Task: estimate the r2SCAN ΔSCF on r2SCAN+rVV10 geometries result for a surface O atom (bonded to 2 Hf, and to Al of the adsorbate; 0.2 Å below the adsorbate-free surface's top heavy atom) beside intact adsorbed AlCl3 on hydroxylated (001) surface of monoclinic HfO2 with 7.6 bridging OH groups per nm² (at a coverage of 0.95/nm²) (remark: its lab check passed, but had no case like this; at best metastable, as a reacted form is lower).
Answer: O 1s binding energy (referenced to the vacuum level of the adsorbate-free surface, calibrated to one measured line) 535.74 eV, ΔBE(O 1s) vs. the substrate peak 0.44 eV, initial-state O 1s chemical shift referenced to the substrate signal -0.02 eV and O 1s final-state shift vs. the substrate line 0.46 eV

Task: estimate the PBEsol ΔSCF on r2SCAN+rVV10 geometries result for a surface O atom (bonded to 2 Si, and to Sn of the adsorbate; 0.7 Å below the adsorbate-free surface's top heavy atom) beside intact adsorbed Sn(NMe2)4 on dehydrated a-SiO2 surface carrying free OH groups (1.4 per nm²) alongside strained, exposed Si atoms (at a coverage of 0.69/nm²) (remark: its lab check passed, but had no case like this; one small patch, and a learned potential made the glass; the surface is metastable, as it has a lower form).
Answer: O 1s binding energy (referenced to the vacuum level of the adsorbate-free surface, calibrated to one measured line) 537.16 eV and ΔBE(O 1s) vs. the substrate peak -1.02 eV

Task: estimate the HSE06 ΔSCF on r2SCAN+rVV10 geometries result for a surface O atom (bonded to Zn, and to Si of the adsorbate; accepting an H bond from O; 0.6 Å above the adsorbate-free surface's top heavy atom) beside reacted SiH3(NiPr2) (split into C6H16NSi (on O) and H (on Zn)) on hydroxylated wurtzite ZnO(0001), with 5.6 bridging OH per nm² (coverage 0.92 per nm²) (remark: its lab check passed, but had no case like this; the slab has an unscreened polarization field; the slab's own field lowers the top's lines by roughly 0.2 eV against the substrate's; other products may be lower).
Answer: O 1s binding energy (referenced to the vacuum level of the adsorbate-free surface, calibrated to one measured line) 533.70 eV and ΔBE(O 1s) vs. the substrate peak 0.59 eV